First-principles data

transition-state theory on optB88-vdW//r2SCAN+rVV10 run on amorphous SiO2 with 4.1 OH/nm², reaction EtSH → SEt* + H* (by S-H scission, opening one of the surface's Si-O bonds; EtSH = ethanethiol), 1.45 nm² supercell, gas pressure 10 Pa (remark: r2SCAN+rVV10 missed its lab check on sticking probabilities; a lower path may exist; one patch of a glass that a learned potential made; the slab has a lower form; with estimated vibrations) finished: log10 of the rate constant of the reaction from the adsorbed state in s⁻¹ (250 °C) = -6.4
transition-state theory on HSE06-D3(BJ)//r2SCAN+rVV10 run on amorphous Al2O3 with 7.2 OH/nm², reaction Mo(CO)6 → Mo(CO)5* + CO at a full inhibitor layer of 2,2,6,6-tetramethyl-3,5-heptanedione (enol) (bound by Hthd + OH* → C11H19O2* + H2O; 1.8 per nm²), 1.11 nm² supercell, gas pressure 10 Pa (remark: not checked against measurements; a structure isn't fully relaxed; from a constrained structure, not a true saddle; one patch of a glass that a learned potential made; the slab has a lower form; with estimated vibrations) finished: log10 of the rate constant of the reaction from the adsorbed state in s⁻¹ (250 °C) = -36.9
transition-state theory on HSE06-D3(BJ)//r2SCAN+rVV10 run on amorphous Si3N4, surface groups: 4.3 NH2/nm² + 4.3 NH/nm², reaction [C2H3O2]* + MoCl5 → Cl* + [C2H3O2]MoCl4 at a full inhibitor layer of acetic acid (bound by AcOH + NH2* → C2H3O2* + NH3; 4.3 per nm²), less one molecule per cell,, 1.16 nm² supercell, gas pressure 10 Pa (remark: not checked against measurements; its edge-sharing tetrahedra may be unusually reactive; one patch of a glass that a learned potential made; the slab has a lower form; with estimated vibrations) finished: log10 of the rate constant of the reaction from the adsorbed state in s⁻¹ (400 °C) = -4.5
transition-state theory on optB88-vdW//r2SCAN+rVV10 run on bare Ru(0001) surface, reaction [C3H8N]* + HfCp(NMe2)3 → NMe2* + [C3H8N]Hf(C5H5)(NMe2)2* (HfCp(NMe2)3 = (cyclopentadienyl)tris(dimethylamido)hafnium) at a full inhibitor layer of trimethylamine (bound by NMe3 → C3H8N* + ½ H2; 3.2 per nm²), less one molecule per cell,, 1.57 nm² supercell, gas pressure 10 Pa (remark: not checked against measurements; an unconfirmed saddle; with estimated vibrations) finished: log10 of the rate constant of the reaction from the adsorbed state in s⁻¹ (250 °C) = -8.9
transition-state theory on optB88-vdW//r2SCAN+rVV10 run on amorphous HfO2 with 6.7 OH/nm², reaction Ru(tmm)(CO)3 → Ru(tmm)(CO)2* + CO (Ru(tmm)(CO)3 = tricarbonyl(trimethylenemethane)ruthenium) at a full inhibitor layer of acetylacetone (enol) (bound by Hacac + OH* → C5H7O2* + H2O; 3.3 per nm²), 1.19 nm² supercell, gas pressure 10 Pa (remark: not checked against measurements; from a constrained structure, not a true saddle; one patch of a glass that a learned potential made; with estimated vibrations) finished: log10 of the rate constant of the reaction from the adsorbed state in s⁻¹ (250 °C) = -26.2